Simulation summary

crystal; symmetry; case; functional; result
HfMnCoPt; Pmmm; +0.5% biaxial strain in the (001) plane; MACE-MPA-0 (machine-learned potential); "strain energy per atom 0.601 meV atom⁻¹; mean in-plane stress (negative in compression) 1.288 GPa"
KTlInTiCl6; R3; +1% biaxial strain in the (11-20) plane; MACE-MPA-0 (machine-learned potential); "strain energy per atom 0.410 meV atom⁻¹; mean in-plane stress (negative in compression) 0.208 GPa"
V3Pd2Pt; #123; +1.6% axial strain in the [110] direction; PET-OMat-S (machine-learned potential); "strain energy per atom 1.669 meV atom⁻¹; uniaxial tensile stress (negative in compression) 2.361 GPa"
beryllium monoxide; #136; under biaxial strain of -1% in the (001) plane; DFT-PBEsol; "strain energy per atom 2.004 meV atom⁻¹; mean in-plane stress (negative in compression) -4.117 GPa"
MgZnSe2; #187; +2% axial strain in the [0001] direction; DFT-PBEsol; "strain energy per atom 1.549 meV atom⁻¹; uniaxial tensile stress (negative in compression) 1.096 GPa"
chromium monoboride; #63; sheared by +4.5% between the [001] and [100] axes; PET-OMat-S (machine-learned potential); "strain energy per atom 13.91 meV atom⁻¹; shear stress 11.93 GPa"
Hg5S2Te3; I-4m2; +3.38% shear strain between [001] and [110]; DFT-r2SCAN; "strain energy per atom 1.376 meV atom⁻¹; shear stress 0.446 GPa"
InGa3Tl4Se8; P3m1; -0.5% biaxial strain in the (0001) plane; optPBE-vdW; "strain energy per atom 0.360 meV atom⁻¹; mean in-plane stress (negative in compression) -0.327 GPa"